compound	space group	theory	result
NaCaBeCl₅	C2/c	r2SCAN+rVV10	occupation n_3p per Cl atom 5.6; band center ε_3p − E_VBM of occupied Cl states -1.37 eV
Ti₂AlN	R3̄m	DFT-r2SCAN	ρ × λ (worst axis) 16.1 ×10⁻¹⁶ Ω m²